Computed values

compound, symmetry, case, method, remark, isotropic ²⁷Al hyperfine coupling a [MHz], axial ²⁷Al hyperfine coupling b (A∥ = a + 2b) [MHz]
alpha-alumina, -, "In_Al, charge -1, spin 1/2, about C3 symmetry, nucleus: Al with 6 O at 1.82 to 1.99 Å, 3.74 Å from the atom with the most spin, mean of 3 alike", r2SCAN on HSE06 geometries, this charge is never the stable one; the isotropic part lacks core polarization, 6.70, 0.21
wurtzite AlN, P63mc, "C on N's site next to a vacancy of N, charge -1, spin 1/2, about Cs symmetry, nucleus: Al with 3 N at 1.90 to 1.95 Å, with the most spin, mean of 2 alike", PBEsol on HSE06 geometries, the isotropic part lacks core polarization, 164, 13.9